Calculated properties

We ran PBEsol on rock-salt Al0.75Sc0.25N co-doped with 8.33 at.% Zn and 8.33 at.% Si (cation basis) (fully relaxed Al28Sc12Si4Zn4N48 supercell, one special quasi-random structure) (remark: not checked against measurements) and found that its unit-cell parameter a is 4.180 Å.
When the first intermediate in the aqueous cleavage of the Si-O bond of Si(OSiH3)2F-OSiH3 (a cluster model of SiO2) by H2O2 (keeping its O-O bond) (3 further explicit waters, etchant at 1 mol/L, associative path; at this point: adduct) is calculated with B3LYP-D4/C-PCM, the silicon–oxygen separation along the bond to the leaving group is 1.653 Å.
When a freestanding 1.13 nm thick membrane with (11-20) surface orientation, made of MoP (space group #187) (7-layer slab at 300 K, current in the [0001] direction) is calculated with PBEsol + non-self-consistent spin-orbit coupling on rescaled r2SCAN geometries (remark: not checked against measurements; functionals differ widely on its moments), the ballistic conductance per unit width is 6.29 G₀/nm, the area-specific ballistic conductance G_bal/A is 0.433 ×10¹⁵ S/m², the ballistic conductance per unit area relative to bulk is 0.572 and the conductivity relative to bulk at the same constant relaxation time is 0.231.
We ran HSE06 on r2SCAN geometries on an O atom (neighbours Zn at 2.01 Å (which has 4 O), In at 2.10 Å (5 O), In at 2.12 Å (3 O); 2.85 Å from the defect) at an O vacancy (charge +1; the missing O was bonded to 1 In and 2 Zn; nearest metals In at 1.4 Å, Zn at 2.5 Å, Zn at 2.8 Å, In at 3.0 Å and Zn at 3.2 Å) in In-Ga-Zn oxide (amorphous, 2:1:3 metal atomic ratio) (remark: a learned potential made the glass; this form is never the stable one in HSE06) and found that its s-orbital spin population in the atom's PAW sphere is 0.008 electrons and its p spin population ρ_p inside the atom's PAW sphere is 0.066 electrons.
When the band of the in-plane vibration of H bonded to three Ru (the lower in wavenumber of 2 such; one mode per cell) at the reacting site after the step aniline → NHPh* + H* (aniline dissociates at a bond to H) on Ru(0001) (clean) (slab model with a cell area of 1.0 nm²) is calculated with PBEsol (remark: such values missed their lab check in r2SCAN+rVV10; the product may have lower forms), the ω_harm is 794 cm^-1.
We ran r2SCAN+rVV10//rev-vdW-DF2 on H loss from CH3N* to give CH2N* and H* on the Si-terminated (10-11) facet of hexagonal-phase MoSi2 (remark: the same calculation in rev-vdW-DF2 missed its lab check) and found that its energy barrier for the surface reaction from the adsorbed initial state is 0.84 eV.
We ran rev-vdW-DF2//r2SCAN+rVV10 on HCOOH adsorbed on an amorphous SiO2 surface with 2.1 –OTMS and 2.1 OH per nm² (0.69 intact molecules per nm²) (remark: not checked against measurements; distant slab atoms move, so it may depend on the cell's size; one small patch, and a learned potential made the glass; the surface is metastable, as it has a lower form; at best metastable, as a reacted form is lower in r2SCAN+rVV10) and found that its E_ad (negative values indicate attraction to the surface) is -0.60 eV.
We ran scalar-relativistic PBE0 on an isolated neutral K–Kr atom pair (lowest electronic state found, relative to the separated-atom limit) (remark: not checked against measurements) and found that its interatomic potential energy U(r) at r = 0.6 Å is 731.6 eV, its interatomic potential energy U(r) at r = 0.7 Å is 459.4 eV, its interatomic potential energy U(r) at r = 0.8 Å is 304.4 eV, its interatomic potential energy U(r) at r = 0.9 Å is 205.7 eV, its interatomic potential energy U(r) at r = 1 Å is 139.4 eV and its interatomic potential energy U(r) at r = 1.1 Å is 96.30 eV.
When an O atom (bonded to 3 In and 1 Zn; 3.37 Å from the defect) at interstitial H (charge -1; as a hydroxyl; nearest metals Zn at 2.7 Å, In at 2.8 Å, In at 2.8 Å, In at 2.8 Å and Zn at 2.9 Å) in In-Ga-Zn oxide (amorphous, 5:1:3 metal atomic ratio) is calculated with LAK on r2SCAN geometries (remark: such values missed their lab check; a learned potential made the glass; it may ionize in a larger cell; metals trap two of the electrons, and in HSE06 such forms are almost never as stable as charge +1; includes a lasting rearrangement of the glass), the ¹⁷O quadrupolar coupling constant C_Q is 2.66 MHz.
We ran PBEsol ΔSCF on r2SCAN+rVV10 geometries on a surface Hf atom (bonded to 6 O and H; 1.6 Å below the adsorbate-free surface's top heavy atom; one of 2 alike) beside intact adsorbed SiH3(NiPr2) on hydroxyl-covered monoclinic HfO2(-111) with OH densities of 2.3 nm⁻² (terminal) and 2.3 nm⁻² (bridging) (areal coverage of 0.76 per square nanometer) (remark: its lab check passed, but had no case like this; less sure for a transition metal in a compound) and found that its Hf 4f7/2 binding energy shift relative to the substrate peak is 0.04 eV.
We ran RPBE//r2SCAN+rVV10 on the reaction Al(py)* + 3 F* → AlF3(py)(g) (py = pyridine) at the added Al atom (originally bonded to 5 F) on α-AlF3(01-12) + 1 AlF3 (in-plane supercell area: 1.92 nm2) (remark: not checked against measurements; a state may be metastable) and found that its ΔE_des of the etch product is 0.55 eV.
We ran transition-state theory on r2SCAN+rVV10 on the reaction [C6H6N]* + Ru(PhEt)(Et-chd) → [C6H6N]Ru(PhEt)* + Et-chd (Ru(PhEt)(Et-chd) = (1-ethyl-1,4-cyclohexadiene)(ethylbenzene)ruthenium) at a full inhibitor layer of aniline (bound by aniline → C6H6N* + ½ H2; 4.5 per nm²), less one molecule per cell, on clean TiN(100) (lateral cell area 1.78 nm², under 10 Pa of gas) (remark: not checked against measurements; with estimated vibrations) and found that its Arrhenius activation energy for desorption of the gaseous product at 250 °C is 0.57 eV, its lg(A/s⁻¹), desorption of the gaseous product, T = 250 °C is 14.5 and its log10 of the desorption rate constant of the gaseous product in s⁻¹ at 250 °C is 9.0.
When the CsCl-type NiAl Σ75 (3 -4 0)/(2 -11 10) asymmetric grain boundary (θ = 52.2°) with O solute atoms (lowest arrangement found, 4.88 solute atoms per nm²) is calculated with r²SCAN (remark: the solute changed the boundary's structure; a lower structure may exist), the min. O-Al interatomic distance, d_min is 1.76 Å and the average volume of the Voronoi polyhedra around the O solute atoms is 12.4 Å^3.
We ran HSE06 (relaxed in HSE06) on interstitial O2 in a-InGaZnO with In:Ga:Zn = 1:1:2 (at a void-edge site hosting molecular O2 (S = 1) at q = 0, neither O coordinated to a metal, E_F = E_C, O2 gas reference) (remark: a learned potential made the glass; not checked against measurements, and a related check on crystals missed; without dispersion; one site in one model; includes a lasting rearrangement of the glass) and found that its formation energy in charge state -1 is -0.08 eV and its formation energy in charge state -2 is -1.20 eV.
We ran r2SCAN+rVV10 on a MoSe2/WSe2/MoSe2 van der Waals heterostructure with the stacking sequence AbA/BcB/AbA (stacking written from the bottom layer up, anion sites capitalized, lattice mismatch fully accommodated by strain) (remark: not checked against measurements) and found that its calculated E_g is 1.16 eV.
When thermal ALD of Ir on Ir(111) from IrCl(CO)3, then CH3CH2OH (doses: 10 Pa for 2 s then 100 Pa for 10 s, with 5 s purges) is calculated with a mean-field microkinetic model on rev-vdW-DF2 (worse than guessing on published processes) (remark: this model missed its lab check; the model has no sink for the precursor's carbon, so any that stays limits growth; by-products leave only because the model's crowding weakens their binding; unlimited, CVD-like growth from an endless supply of gas; growth may be false, as it's under a layer whose volatility is assumed), the net per-cycle Ir growth at 200 °C is 0.25 atoms/nm².